compound & space group & system & theory & remark & result & measured \\
\hline
BaTiAs2 & P63/mmc & - & vdW-DF3-opt2 & - & average DOS within approximately ±0.2 eV of the Fermi level 0.290 states/eV per atom & - \\
h-boron nitride & P6$_{3}$/mmc & external pressure of 6 GPa & PBEsol on HSE06 bands+SOC & - & electron mobility (directional average, 300 K) 26.63 cm² V⁻¹ s⁻¹; electron mobility perpendicular to the c axis at 300 K 37.46 cm² V⁻¹ s⁻¹; μ$_{e}$ along c at 300 K 4.977 cm² V⁻¹ s⁻¹; μ$_{h}$ (300 K, directional average) 129.9 cm² V⁻¹ s⁻¹; in-plane (ab) hole mobility at 300 K 166.7 cm² V⁻¹ s⁻¹; out-of-plane (c-axis) hole mobility at 300 K 56.51 cm² V⁻¹ s⁻¹ & BN (hexagonal (h-BN), P63/mmc) at ambient pressure: hole mobility = 20 cm²/(V s); BN (hexagonal, P63/mmc) at ambient pressure: electron mobility = 50 cm²/(V s) \\
ZrNbN2 & P-6 & - & r2SCAN & - & ρ$_{ph}$(300 K) in the ab plane 113.3 μΩ·cm; ρ$_{c}$ (phonon-limited, 300 K) 72.23 μΩ·cm; λ 0.581; conduction-electron mean free path at 300 K 2.883 nm & - \\
tetragonal AgNiTi & I4mm & - & PET-OMat-S (machine-learned potential) & - & atomic volume 15 Å^3/atom & - \\
monoclinic PbSi$_{5}$ & C2/m & +2.4% (001) biaxial strain & PBEsol & without LO-TO splitting & highest-frequency Γ mode without LO–TO splitting 476 cm-1 & - \\
CrB-type calcium monosilicide & - & -2% uniaxial strain parallel to [100] & r2SCAN & - & lowest q = 0 optical phonon frequency ν$_{opt}$ (minus sign if imaginary) 159.2 cm-1; λ 0.244; conduction-electron mean free path at 300 K 10.11 nm & - \\
triclinic Hg$_{2}$AsI$_{2}$ & P-1 & external pressure of 6 GPa & r2SCAN+D3(BJ) & - & distance from I to its farthest first-shell neighbor 2.747 angstrom; ΔV/V -17.72 % & - \\
hexagonal GaInBP$_{3}$ & P6$_{3}$mc & (0001) plane strained biaxially by -3%, remaining dimensions unchanged & PBEsol & - & E$_{strain}$ 20.51 meV atom⁻¹; avg. in-plane stress (+ = tension) -6.214 GPa & - \\
zinc blende beryllia & - & -1% (110) biaxial strain & r2SCAN & - & E$_{strain}$ 2.560 meV atom⁻¹; avg. in-plane stress (+ = tension) -5.517 GPa & - \\
rhombohedral Cd$_{7}$S$_{3}$SeTe$_{3}$ & R3m & - & PET-OMat-S (machine-learned potential) & - & modulus of rigidity (Hill average) 14.91 GPa; Young's modulus E in the Hill approximation 39.98 GPa; elastic stiffness coefficient c$_{11}$ 65.33 GPa; elastic stiffness coefficient c$_{12}$ 30.34 GPa; elastic stiffness coefficient c$_{13}$ 28.24 GPa; elastic stiffness coefficient c$_{33}$ 72.10 GPa & - \\
TaRhZn2 & P4mm & - & PBEsol & - & atomic volume 15 Å^3/atom & - \\
ScGaAl2N4 & Pmm2 & - & DSH & - & calculated E$_{g}$ (direct) 4.398 eV & - \\
CaMn2As2 & P-3m1 & +3% biaxial strain in the (0001) plane, other dimensions held & PBEsol & not the ground state & average DOS within approximately ±0.2 eV of the Fermi level 0.738 states/eV per atom; electron spin polarization in an energy window around E$_{F}$ -17.29 %; maximum local spin moment 2.494 μ_B; E$_{strain}$ 16.89 meV atom⁻¹; avg. in-plane stress (+ = tension) 4.373 GPa & - \\
monoclinic Fe$_{2}$TlNaS$_{4}$ & Cm & - & PBEsol & not the ground state; doubtful & atomic volume 20 Å^3/atom & - \\
Ag2HgGeS2Te2 & Fmm2 & - & PET-OMAD-S (machine-learned potential) & - & B$_{0}$ 50 GPa & - \\
PdPt2Cu & P4/mmm & - & r2SCAN & - & atomic volume 14 Å^3/atom & - \\